Computed values

Al2PbZrO6 in R3, R3 ordering, 50% unlike pairs; r2SCAN; atomic volume: 11 Å3/atom